NiPtRu2 in P4mm | DFT-PBEsol | c13: 214.5 GPa | c33: 409.4 GPa | c44: 175.7 GPa | Drude plasma energy ħω_p averaged over directions: 6.864 eV | in-plane Drude plasma frequency: 7.357 eV | free-carrier plasma energy in the c direction: 5.754 eV
PbSe2Zn in R3m | DFT (LDA) | c13: 28.33 GPa | c33: 86.40 GPa | c44: 12.65 GPa | polycrystalline Poisson's ratio ν (Hill average): 0.334
As2GaSb in R-3m | hybrid DFT (HSE06) | c13: 53.17 GPa | c33: 131.9 GPa | c44: 54.05 GPa | polycrystalline Poisson's ratio ν (Hill average): 0.252 | longitudinal sound velocity v_l (polycrystalline): 4.606 km/s | speed of sound (shear waves, polycrystal): 2.651 km/s
Au4BrClRb6 in I4/mmm | hybrid DFT (HSE06) | c13: 6.64 GPa | c33: 27.93 GPa | c44: 6.14 GPa | polycrystalline Poisson's ratio ν (Hill average): 0.259 | longitudinal sound velocity v_l (polycrystalline): 2.069 km/s | speed of sound (shear waves, polycrystal): 1.180 km/s